DFT results

DFT (LDA) gives w-Al$_{0.83}$Sc$_{0.17}$N:Y with Y at 16.7% of cation sites (zero stress, one Al$_{32}$Sc$_8$Y$_8$N$_{48}$ SQS supercell, coherent switching path through the planar layered-hexagonal structure) (remark: the same calculation in r2SCAN+rVV10 missed its lab check; real films switch at far lower fields) an intrinsic coercive field from max. dE/dP along the path, forward switching of 14.1 MV/cm and a backward-switching intrinsic E$_c$, from the steepest gradient of the energy–polarization path of 16.3 MV/cm.
DFT-r2SCAN predicts that Pca2₁ Hf$_{0.5}$Zr$_{0.5}$O$_2$ with 6.25% Al on cation sites, compensated by vacancies on 1.56% of O sites ((001)-oriented film at -3% epitaxial strain, biaxial, one Hf$_{15}$Zr$_{15}$Al$_2$O$_{63}$ special quasirandom structure, uniform switching through the t-phase) (remark: the same calculation in r2SCAN+rVV10 missed its lab check; real films switch at far lower fields) has an intrinsic coercive field from max. dE/dP along the path, forward switching of 11.5 MV/cm and a backward-switching intrinsic E$_c$, from the steepest gradient of the energy–polarization path of 9.7 MV/cm.
DFT-r2SCAN predicts that Pca2₁ ZrO$_2$ with 6.25% Al on cation sites, compensated by vacancies on 1.56% of O sites ((001)-oriented film at -2% epitaxial strain, biaxial, one Zr$_{30}$Al$_2$O$_{63}$ special quasirandom structure, uniform switching through the t-phase) (remark: the same calculation in r2SCAN+rVV10 missed its lab check; real films switch at far lower fields) has an intrinsic coercive field from max. dE/dP along the path, forward switching of 10.6 MV/cm and a backward-switching intrinsic E$_c$, from the steepest gradient of the energy–polarization path of 6.1 MV/cm.
DFT (LDA) gives wurtzite ZnO with Cd on 4.17% of the cation sites (stress-free, one quasi-random Zn46Cd2O48 cell, uniform polarization reversal through the layered hexagonal structure) (remark: the same calculation in r2SCAN+rVV10 missed its lab check; real films switch at far lower fields) an intrinsic coercive field from max. dE/dP along the path, forward switching of 20.2 MV/cm and a backward-switching intrinsic E$_c$, from the steepest gradient of the energy–polarization path of 20.1 MV/cm.
r2SCAN+rVV10 gives wurtzite-type Al$_{0.67}$Sc$_{0.33}$N doped with magnesium on 2.08% of the cation sites and oxygen on 2.08% of the anion sites (zero stress, one Al$_{31}$Sc$_{16}$MgN$_{47}$O SQS supercell, coherent switching path through the planar layered-hexagonal structure) (remark: this method missed its lab check; real films switch at far lower fields) an intrinsic coercive field from max. dE/dP along the path, forward switching of 11.8 MV/cm and a backward-switching intrinsic E$_c$, from the steepest gradient of the energy–polarization path of 11.6 MV/cm.
DFT (LDA) predicts that Pca2₁ ZrO$_2$ with 3.12% Sr on cation sites, compensated by vacancies on 1.56% of O sites ((111) film with ε$_{xx}$ = ε$_{yy}$ = +3% in the film plane, one Zr$_{31}$SrO$_{63}$ SQS supercell, homogeneous reversal, former spacer layers carrying the polarization afterwards and former polar layers acting as spacers) (remark: the same calculation in r2SCAN+rVV10 missed its lab check; real films switch at far lower fields) has an intrinsic coercive field from max. dE/dP along the path, forward switching of 6.6 MV/cm and a backward-switching intrinsic E$_c$, from the steepest gradient of the energy–polarization path of 3.6 MV/cm.
DFT (LDA) predicts that Pca2₁ HfO$_2$ with 3.12% Ca on cation sites, compensated by vacancies on 1.56% of O sites ((001) film, -2% biaxial strain, Hf$_{31}$CaO$_{63}$ SQS cell, homogeneous polarization switching via Pbcm with O crossing the cation planes) (remark: the same calculation in r2SCAN+rVV10 missed its lab check; real films switch at far lower fields) has an intrinsic coercive field from max. dE/dP along the path, forward switching of 23.6 MV/cm and a backward-switching intrinsic E$_c$, from the steepest gradient of the energy–polarization path of 22.4 MV/cm.
DFT-PBEsol gives the polar orthorhombic Pca21 phase of ZrO$_2$ in which lanthanum replaces 6.25% of the cations, filling consecutive cation planes normal to c one at a time, and 1.56% of the oxygen atoms are removed for charge balance (stress-free Zr$_{30}$La$_2$O$_{63}$ supercell, uniform polarization switching with interchange of the polar and nonpolar layers) (remark: the same calculation in r2SCAN+rVV10 missed its lab check; real films switch at far lower fields) an intrinsic coercive field from max. dE/dP along the path, forward switching of 7.4 MV/cm and a backward-switching intrinsic E$_c$, from the steepest gradient of the energy–polarization path of 7.6 MV/cm.
DFT-PBEsol gives polar orthorhombic (Pca21) Hf$_{0.5}$Zr$_{0.5}$O$_2$ with Ga on 12.5% of the cation sites and Nb on 12.5% of the cation sites (stress-free boundary conditions, one quasirandom Hf$_{12}$Zr$_{12}$Ga$_4$Nb$_4$O$_{64}$ simulation cell, whole-cell polarization switching that swaps polar and spacer layers) (remark: the same calculation in r2SCAN+rVV10 missed its lab check; another path to the same state is lower; real films switch at far lower fields) an intrinsic coercive field from max. dE/dP along the path, forward switching of 6.9 MV/cm and a backward-switching intrinsic E$_c$, from the steepest gradient of the energy–polarization path of 6.1 MV/cm.
DFT-PBEsol predicts that polar orthorhombic (Pca21) ZrO2 with Y on 6.25% of the cation sites and Nb on 6.25% of the cation sites (stress-free, one quasi-random Zr28Y2Nb2O64 cell, uniform polarization reversal through the tetragonal structure) (remark: the same calculation in r2SCAN+rVV10 missed its lab check; probably an upper bound; real films switch at far lower fields) has an intrinsic coercive field from max. dE/dP along the path, forward switching of 8.9 MV/cm and a backward-switching intrinsic E$_c$, from the steepest gradient of the energy–polarization path of 9.0 MV/cm.
r2SCAN+rVV10 predicts that Ti-alloyed polar Pca2₁ Hf$_{0.5}$Zr$_{0.5}$O$_2$ with Ti on 12.5% of cation sites (no applied stress, one quasirandom Hf$_{14}$Zr$_{14}$Ti$_4$O$_{64}$ supercell, single-domain homogeneous reversal by way of the T phase (P4_2/nmc)) (remark: this method missed its lab check; the tetragonal structure is distorted; real films switch at far lower fields) has an intrinsic coercive field from max. dE/dP along the path, forward switching of 8.0 MV/cm and a backward-switching intrinsic E$_c$, from the steepest gradient of the energy–polarization path of 12.9 MV/cm.
DFT-r2SCAN predicts that Pca2₁ ZrO$_2$ with 6.25% Sc on cation sites, compensated by vacancies on 1.56% of O sites ((111)-oriented film at -1% epitaxial strain, biaxial, one Zr$_{30}$Sc$_2$O$_{63}$ special quasirandom structure, uniform switching through the t-phase) (remark: the same calculation in r2SCAN+rVV10 missed its lab check; probably an upper bound; real films switch at far lower fields) has an intrinsic coercive field from max. dE/dP along the path, forward switching of 8.5 MV/cm and a backward-switching intrinsic E$_c$, from the steepest gradient of the energy–polarization path of 7.2 MV/cm.
DFT-PBEsol predicts that Pca2_1 HfO$_2$:Sc with 6.25% Sc on the cation sublattice and 1.56% compensating plus 1.56% uncompensated V_O on the O sublattice (zero stress, single Hf$_{30}$Sc$_2$O$_{62}$ SQS, homogeneous polarization switching via Pbcm, O ions crossing the cation planes) (remark: the same calculation in r2SCAN+rVV10 missed its lab check; real films switch at far lower fields) has an intrinsic coercive field from max. dE/dP along the path, forward switching of 18.4 MV/cm and a backward-switching intrinsic E$_c$, from the steepest gradient of the energy–polarization path of 17.6 MV/cm.
r2SCAN+rVV10 predicts that Pca2₁ Hf$_{0.5}$Zr$_{0.5}$O$_2$ with 3.12% Ca on cation sites, compensated by vacancies on 1.56% of O sites ((001)-oriented film at -2% epitaxial strain, biaxial, one Zr$_{16}$Hf$_{15}$CaO$_{63}$ special quasirandom structure, uniform switching through the t-phase) (remark: this method missed its lab check; real films switch at far lower fields) has an intrinsic coercive field from max. dE/dP along the path, forward switching of 10.7 MV/cm and a backward-switching intrinsic E$_c$, from the steepest gradient of the energy–polarization path of 8.5 MV/cm.
r2SCAN+rVV10 predicts that w-GaN:Sc with Sc at 41.7% of cation sites ((0001) film with ε$_{xx}$ = ε$_{yy}$ = -2% in the film plane, one Ga$_{28}$Sc$_{20}$N$_{48}$ SQS supercell, all dipoles reversed together via the layered hexagonal structure) (remark: this method missed its lab check; real films switch at far lower fields) has an intrinsic coercive field from max. dE/dP along the path, forward switching of 29.0 MV/cm and a backward-switching intrinsic E$_c$, from the steepest gradient of the energy–polarization path of 28.7 MV/cm.
DFT-PBEsol gives w-Al$_{0.75}$Sc$_{0.25}$N:Ga with Ga at 8.33% of cation sites ((0001) film with ε$_{xx}$ = ε$_{yy}$ = -3% in the film plane, one Al$_{32}$Sc$_{12}$Ga$_4$N$_{48}$ SQS supercell, all dipoles reversed together via the layered hexagonal structure) (remark: the same calculation in r2SCAN+rVV10 missed its lab check; real films switch at far lower fields) an intrinsic coercive field from max. dE/dP along the path, forward switching of 38.7 MV/cm and a backward-switching intrinsic E$_c$, from the steepest gradient of the energy–polarization path of 38.7 MV/cm.